Simulation summary

With MACE-MPA-0 (machine-learned potential), we obtain for Fe2NiPt4In (Fmmm) an average volume per atom of 14.9 Å³ per atom.

Calculations on the neutral Cu vacancy in La3Cu (Imm2) (36-atom cell) with r²SCAN (remark: doubtful: this method may have relaxed the cell to another structure than the given one) yield a density of states N(E) averaged over approximately EF ± 0.4 eV of 1.203 states/eV per atom.

Calculations on a sheet of Ti3Te2 (I4/mmm) (2 layers) with vdW-DF2 yield a density of states N(E) averaged over approximately EF ± 0.2 eV of 1.068 states/eV per atom.

With SOGGA, we obtain for the neutral Cl vacancy (next to 1 Fr and 5 Tl) in FrTl2Cl3 (I4/mmm) (30-atom cell) a net spin magnetic moment per cell of 0.999 μ_B and a maximum local spin moment of 0.096 μ_B.

Calculations on a neutral Al-on-Si antisite in RuRhAlSi (F-43m) (32-atom cell, from the pure elements) with r²SCAN yield a defect formation enthalpy ΔHf of -1.28 eV.

Calculations on a neutral native Bi interstitial in Y4Bi3 (I-43d) (28-atom cell) with LAK yield a density of states N(E) averaged over approximately EF ± 0.4 eV of 0.749 states/eV per atom.

Calculations on the Cd3Zn2Se2Te3(100) surface (Imm2) (6.5 Å film) with optB88-vdW yield an E_vac − E_VBM of 5.30 eV.

Calculations on the neutral Ge vacancy (next to 5 Ge, 1 Nb and 4 Ti) in Ti3NbGe8 (C222) (24-atom cell) with PBEsol yield a density of states N(E) averaged over approximately EF ± 0.4 eV of 0.478 states/eV per atom.

With HSE06, we obtain for a neutral H interstitial in Y5S6 (C2/m) (33-atom cell, S-rich) (remark: doubtful: it includes the strain energy of another functional's geometry) a defect formation enthalpy ΔHf of 0.19 eV.

Calculations on the CsScS2(11-20) surface (R3m) (5.7 Å film) with HISS yield an E_vac − E_VBM of 4.68 eV.

Experimentally, Ta2C (P-3m1) has a = 3.103, c = 4.938 Å (β, hexagonal) and a density of 15.1 g/cm³ (298 K). With r²SCAN, we obtain for α-Ta2C (P-3m1) a lattice parameter a of 3.112 angstrom, a lattice parameter c of 4.941 angstrom, a density of 14.99 g/cm³, a mean distance to the closest neighbouring atom of 2.189 angstrom and a mean separation ⟨d⟩ between tantalum and its 3 closest neighbors of 2.189 angstrom.

Calculations on Sb replacing Pb (site 3 of 5) in Pb5SnS2Te4 (Pm) (1 in 10) with r²SCAN yield a substitution energy E_sub of 1.67 eV.

Calculations on the HfPo(11-20) surface (P63/mmc) (7.4 Å film) with HSE06 yield a density of states N(E) averaged over approximately EF ± 0.4 eV of 0.388 states/eV per atom.

Calculations on the (001) surface of namansilite (NaMnSi2O6) (10.4 Å film) with HISS yield a theoretical energy band gap of 0.56 eV.

With HSE06, we obtain for the NaAgC2(110) surface (P4/mmm) (13.1 Å film) a mean distance to the closest neighbouring atom of 1.809 angstrom, a film thickness measured between the outermost atomic centers of 10.90 angstrom and a closest atom–atom distance of 1.237 angstrom.

Calculations on the neutral Au vacancy in ZrCo4Au (F-43m) (24-atom cell) with WC yield a density of states N(E) averaged over approximately EF ± 0.4 eV of 1.286 states/eV per atom, a spin polarization around the Fermi energy of -64.92 % and a maximum local spin moment of 1.360 μ_B.